Compound, Space group, observed, Method, Index of refraction, Birefringence Δn
ZrMoO5, C2/c, -, "HSE06, of the electrons alone, at long wavelengths", 1.828, 0.149
BaSiN2, Cmce, -, "r2SCAN, of the electrons alone, at long wavelengths", 2.213, 0.066
MgTiN2, R-3m, -, "PBEsol, of the electrons alone, at long wavelengths", 3.408, 0.882
PbSn(BO3)2, R-3, -, "r2SCAN, of the electrons alone, at long wavelengths", 1.923, 0.088
Zn3Mo2O9, P21/m, -, "r2SCAN, of the electrons alone, at long wavelengths", 1.867, 0.052
tetragonal zircon BVO, -, "BiVO4 (phase not stated): refractive index 2.45 (single crystal, at 670 nm, mean refractive index)", "r2SCANh, of the electrons alone, at long wavelengths", 2.253, 0.298
NaY(SeO4)2, I-4, -, "r2SCAN, of the electrons alone, at long wavelengths", 1.799, 0.029
Sc2(CN2)3, R-3c, -, "r2SCAN, of the electrons alone, at long wavelengths", 2.079, 0.712